compound	symmetry	case	functional	remark	result
indium gallium oxide (amorphous, 3 In per 1 Ga)	-	In atom (bonded to 5 O; 3.55 Å from the defect) at an O vacancy (charge +2; the missing O was bonded to 4 In; nearest metals In at 2.1 Å, In at 2.2 Å, In at 2.4 Å, In at 2.6 Å and In at 3.5 Å)	r²SCAN	such values missed their lab check, which had only other elements; a learned potential made the glass; the structure isn't a minimum in HSE06	¹¹⁵In quadrupolar coupling constant C_Q 286 MHz; η (EFG) 0.65
COOH adsorbed on Rh(211) precovered with 1.7 (MeCp) per nm²	-	1.78 nm² cell	optB88-vdW//rev-vdW-DF2	the same calculation in rev-vdW-DF2 missed its lab check on clean surfaces; the layer has a lower arrangement that the search missed; the clean surface's cell may differ in width	ΔE_ads relative to the clean surface (positive = weaker adsorption) -0.16 eV
indium gallium oxide (amorphous, 1 In per 2 Ga)	-	Ga atom (bonded to 5 O; 3.29 Å from the defect) at an O vacancy holding one H (charge -1; as H on metal; the missing O was bonded to 1 In and 2 Ga; nearest metals Ga at 1.7 Å, Ga at 1.9 Å, In at 2.2 Å, In at 3.2 Å and Ga at 3.5 Å)	LAK on r²SCAN geometries	such values missed their lab check; a learned potential made the glass; the structure isn't a minimum in HSE06; metals trap two of the electrons, and in HSE06 such forms are almost never as stable as charge +1	⁷¹Ga C_Q 10.9 MHz
ordered Hf0.5Zr0.5O2	Pc, No. 7	H_i-Ta_Hf, polar orthorhombic phase, Hf and Zr in alternate (001) planes, charge 0, atom: Ta with 1 H at 1.78 Å and 7 O at 1.99 to 2.23 Å, part of the defect	r²SCAN	-	QTAIM atomic charge of Ta in the ground state 2.81 e
amorphous HfO2 with 6.7 OH per nm²	-	band of the bend of OH bonded to two Hf (the 2nd highest in wavenumber of 5 such; one mode per cell) at the reacting site before the step O-HfCl3* + H2O → O-HfCl2(OH)* + HCl (earlier: HfCl4 binds at O-H and loses Cl as HCl), 1.2 nm² cell	rev-vdW-DF2	such values missed their lab check in r2SCAN+rVV10; one small patch, and a learned potential made the glass	harm. freq. 905 cm-1
ferroelectric TaLiO3	-	Ba_Li defect, chemical potentials referenced to the elemental phases	r²SCAN with HSE06 band edges	not converged with the cell's size; not checked against measurements	defect formation energy E^f for a mid-gap Fermi level 0.14 eV; stable charge state q at midgap EF 1 e
indium gallium oxide (amorphous, 1 In per 5 Ga)	-	Ga atom (bonded to 4 O; 3.77 Å from the defect) at interstitial H (charge -1; as H on metal; nearest metals In at 1.8 Å, Ga at 2.5 Å, Ga at 2.7 Å, Ga at 2.9 Å and Ga at 3.0 Å)	HSE06 on r²SCAN geometries	such values missed their lab check; a learned potential made the glass; usually not the lowest form at this charge	⁷¹Ga C_Q -16.3 MHz
TiRu	Pm-3m, No. 221	vacancy-mediated Ca diffusion, substitutional on the Ti site, paired with V_Ti	r²SCAN	-	QB(Ca, TS) from Bader charge analysis 1.15 e; μ(Ca) at the transition state 0 μ_B; relaxation volume at the saddle point 6.9 Å^3; shortest Ca-Ru interatomic distance at the saddle point 2.72 angstrom; shortest Ca-Ti interatomic distance at the saddle point 3.08 angstrom
H at an interstitial site in amorphous In-Ga-Mg oxide (In:Ga:Mg = 1:1:1 at. ratio)	-	154-atom cell, configuration 5	HISS + transition-state theory with r²SCAN prefactors	a learned potential made the glass; the activation energy is too high, to judge by measurements on In-Ga-Zn oxides	log10(D [cm²/s]) (q = +1, T = 100 °C) -27.6; log10(D [cm²/s]) (q = +1, T = 200 °C) -21.7; log10(D [cm²/s]) (q = +1, T = 300 °C) -17.9; log10(D [cm²/s]) (q = +1, T = 400 °C) -15.2
reaction (Cp)* → cyclo[CCHCHCHCH]* + H* on Si-terminated PtSi(011) (axes b < a < c) precovered with 15.8 Si per nm²	-	surface cell area 1.58 nm²	rev-vdW-DF2	not checked against measurements; the surface itself rearranges; the layer rearranges into a higher form than its reference, and a lower one may exist; an adsorbed state may be short-lived; the layer rearranges into a lower form than its reference; the search may have missed a lower arrangement of the layer	ΔE_rxn (species adsorbed separately) -0.25 eV
polar orthorhombic (Pca21) HfO2 with N on 3.12% of the anion sites and compensating vacancies on 1.56% of the O sites	-	(111) film at 0% biaxial strain, Hf32O61N2 cell, lowest unconstrained path found for polarization reversal in 32 formula units	r²SCAN+rVV10	-	saddle-point volume per cation site 33.19 Å^3; computed VBM–CBM gap (at the transition state) 3.84 eV
tetragonal rutile SnO2	-	Mg_Sn defect, total magnetization (μB): 3 for q = +1, 2 for q = 0	DD-r²SCAN	the same atoms are lower as another defect; the spin is unsure; from an extrapolated curve; such values missed their lab check	relaxation energy in charge state +1, from the equilibrium geometry of charge state 0 1.22 eV; Huang–Rhys factor S for relaxation in charge state +1 from the geometry of charge state 0 33
reaction of adsorbed Co(tmeda)Cl2 with adsorbed Al to give adsorbed Co(tmeda)Cl and adsorbed AlCl on Co(0001)	-	tmeda: tetramethylethylenediamine	RPBE//rev-vdW-DF2	a bond is so stretched that an adsorbate may be little more than its pieces; only an estimate, as no saddle converged	transition-state energy relative to the separately adsorbed reactants 0.04 eV
layered hexagonal (held flat) Al0.75Sc0.25N with Ca on 4.17% of the cation sites and O on 4.17% of the anion sites	-	stress-free, one quasi-random Al34Sc12Ca2N46O2 cell	HSE06 on r²SCAN+rVV10 geometries	not checked against measurements	valence band top measured from that of the wurtzite phase, using anion alignment 0.93 eV; CBO with respect to the wurtzite phase (anion-aligned, positive if higher than in wurtzite) -0.34 eV
beta-Ga2O3	C2/m, No. 12	V_Ga-Hf_Ga, ground-state configuration in each charge state	HSE06	not checked against measurements	relaxation volume in charge state 0 4.4 Å^3
the reaction CH4* → CH3* + H* on Al-terminated Ni2Al3(10-11)	-	-	rev-vdW-DF2	-	C-H separation at the saddle point for the dissociating bond 1.45 angstrom; imaginary frequency of the transition state (magnitude, rigid slab) 1303 cm-1; Bader charge on the adsorbate in the transition state (net) -0.71 e; zero-point energy contribution to the forward activation barrier -0.15 eV
Fe_3 cluster on TiN(111) with F at 100% of the next-layer N sites	-	lowest-energy geometry found, no chemical reaction with the support	RPBE	the same calculation in r2SCAN+rVV10 missed its lab check; rests on an intact structure that is metastable against reacting with the surface; an idealized termination	energy gain per atom on clustering of isolated adatoms (positive if clustering is favorable) 1.21 eV; detachment energy of one atom to an isolated adatom 1.97 eV; formation energy per atom with respect to bulk metal 2.71 eV; E_bind per atom, free-atom reference (positive = stable) 1.56 eV
gaseous AcOnBu	-	name: butyl acetate	binary-encounter-Bethe (BEB) theory on G0W0 levels//ωB97X-D3(BJ)	not checked against measurements	electron energy at which the ionization cross section peaks 80 eV
AlClI3(ads) → AlClI2(ads) + I(ads) on Al/Cu-terminated θ-CuAl2(101)	-	-	r²SCAN+rVV10//rev-vdW-DF2	this method puts whole depositions too far uphill	ΔE_rxn (species adsorbed separately) -1.17 eV
AlP (F-43m) at a substitutional Ge doping level of 7.6×10²⁰ cm⁻³ (Al-site dopant fraction x = 3.12%)	-	periodically repeated neutral dopants, lattice constants fixed at the undoped r2SCAN values, no SOC	LAK on r²SCAN geometries	the same calculation in HSE06 missed its lab check; dopant states pin the Fermi level, so the carrier count is an estimate	computed doping-induced change in the separation of the host-like conduction and valence band edges -0.009 eV
amorphous indium gallium zinc oxide with an atomic ratio of In:Ga:Zn = 1:4:1	-	In atom (bonded to 6 O; 3.61 Å from the defect) at interstitial H (charge -1; as H on metal; nearest metals Ga at 1.7 Å, Zn at 1.9 Å, Zn at 2.6 Å, Ga at 3.1 Å and Ga at 3.3 Å)	HSE06 on r²SCAN geometries	such values missed their lab check, which had only other elements; a learned potential made the glass; usually not the lowest form at this charge	¹¹⁵In quadrupolar coupling constant C_Q -238 MHz
H2(ads) → 2 H(ads) on Ir(211) with 9.1 preadsorbed O atoms per nm²	-	surface cell area 1.09 nm²	harmonic transition-state theory on r²SCAN+rVV10//rev-vdW-DF2	the same calculation in rev-vdW-DF2 missed its lab check on clean surfaces' barriers; a pose with a barely broken bond is lower; an adsorbed state may be short-lived; the layer has a lower arrangement that the search missed; the search may have missed a lower arrangement of the layer; the saddle is mainly another motion than the bond's breaking	log10 of the forward rate coefficient in s⁻¹ at 200 °C 12.4; log10 of the forward rate coefficient in s⁻¹ at 300 °C 12.3; log10 of the forward rate coefficient in s⁻¹ at 400 °C 12.2
4H-SiC	-	Ga_Si-F_C, 4H polytype, charge +1, spin 1/2, on the hexagonal site of Si and the quasi-cubic site of C, about C1 symmetry, nucleus: Si with 3 C at 1.85 to 1.86 Å, with the most spin	r²SCAN on HSE06 geometries	this charge is never the stable one; the isotropic part lacks core polarization	A_iso(²⁹Si) -308 MHz; silicon-29 dipolar hyperfine coupling constant (A∥ − A_iso)/2 -56.4 MHz
V2N	P-31m, No. 162	vacancy-mediated Mg diffusion, substitutional on the V site, paired with a V vacancy, chemical potentials limited by the elemental phases or spontaneous vacancy formation, competing compounds neglected	r²SCAN	this method missed its lab check; diffusion in real samples may be far faster	Q with thermal equilibrium vacancies (V-rich limit) 5.25 eV; Q with thermal equilibrium vacancies (N-rich limit) 3.61 eV
surface dissociation step CH2CNH* + * → CH2CN* + H* on Hf/N-terminated HfN(100)	-	-	harmonic transition-state theory on RPBE//rev-vdW-DF2	-	log10 of the forward rate coefficient in s⁻¹ at 200 °C 2.8; log10 of the forward rate coefficient in s⁻¹ at 300 °C 4.7; log10 of the forward rate coefficient in s⁻¹ at 400 °C 6.1; log10(k_rev/s⁻¹) at 300 °C, per site at unit coverages -2.7; log10 of the reaction probability per incident gas molecule at 300 °C 0.0
ZrSiO4	I41/amd	F on O's site next to La on Zr's site, charge -1, spin 1/2, about Cs symmetry, nucleus: O with 1 Si at 1.60 Å and 2 Zr at 2.14 to 2.21 Å, 2.14 Å from the atom with the most spin	r²SCAN on HSE06 geometries	this charge is never the stable one	spin-up minus spin-down electron count in the atom's Voronoi cell 0.038 electrons
bixbyite Y2O3	-	Zn_Y defect, Y site with 6 O ligands, mean bond length 2.28 Å, net spin moment 3 μB when the charge is +2 and 2 μB when it is +1, metastable geometry at charge +1	HISS	the same atoms are lower as another defect; the spin is unsure; the host also self-traps holes; such barriers missed their lab check, and real ones can be far lower	classical hole-capture energy barrier from the crossing of the configuration-coordinate curves, initial charge +1 0.02 eV; Marcus activation energy for hole capture by the defect in charge state +1 0.02 eV
gas-phase protonolysis TS for Mo(CH3O)F5 + CH3OH → Mo(CH3O)2F4 + HF	-	via the spin-singlet route	ωB97X-D3(BJ)	-	length of the breaking Mo–F bond 2.37 angstrom; order of the breaking molybdenum-fluorine bond from Mayer analysis 0.41; length of the breaking H–O bond 1.29 angstrom; order of the breaking hydrogen-oxygen bond from Mayer analysis 0.33; r_Mo–O (forming bond) 2.06 angstrom; Mo–O Mayer bond order (forming bond) 0.69
the reactant complex of the gas-phase ligand exchange ReCl5 + SiH2I2 → ReCl4I + SiH2ClI	-	triplet	ωB97X-V	-	d(Re–Cl) for the bond broken by the reaction 2.33 angstrom; Mayer bond order (MBO) of the Re–Cl bond cleaved during the reaction 0.95; d(Si–I) for the bond broken by the reaction 2.47 angstrom; Mayer bond order (MBO) of the Si–I bond cleaved during the reaction 1.00; d(Re–I) for the bond formed by the reaction 3.07 angstrom; Mayer bond order (MBO) of the Re–I bond created during the reaction 0.43
V_N near the interfaces of SiO2 on polar-terminated GaN	-	in GaN, 5.9 Å from interface 2 (GaN (000-1), N face, against SiO2), 4 Ga neighbours	HSE06	one site in one model; this method missed its lab check	Franck-Condon shift in the final state of the 0 → -1 charge transition 0.78 eV; defect level above the GaN VBM for a change of charge from -1 to 0 with atoms frozen in the initial-state geometry 2.23 eV; Franck-Condon shift in the final state of the -1 → 0 charge transition 0.79 eV; total mass-weighted displacement, 0/-1 3.5 amu^½ Å
Ge dangling bond backed by two Si and one Ge near the interface of SiO2 on relaxed Si0.5Ge0.5(001)	-	0.9 Å into the Si0.5Ge0.5 from interface 1, total charge 0, reaction: Ge• + H2 → Ge-H + H	HSE06	one path at one site in one model; this method missed its lab check	asymptotic reaction energy (separated reactants to separated products) 1.27 eV
MgO	-	N_O defect, total magnetization (μB): 1 for q = 0, 0 for q = -1	HSE06	such energies were too low in their lab check	vertical emission energy for radiative electron capture at charge state 0 2.80 eV; vertical excitation energy from the defect level to the CBM, initial charge state -1 5.37 eV; vertical photoluminescence energy for hole capture at charge -1 1.17 eV; vertical optical transition energy for hole ionization at q = 0 3.74 eV